DFT results

1. C12H4N2S2 (P-1): r²SCAN+rVV10 2p orbital population per C atom (occupied states) 2.6, mean energy of the filled carbon 2p states measured from the valence band edge -5.70 eV, 1s orbital population per H atom (occupied states) 0.7, mean energy of the filled hydrogen 1s states measured from the valence band edge -7.10 eV, 2p orbital population per N atom (occupied states) 3.5, mean energy of the filled nitrogen 2p states measured from the valence band edge -4.61 eV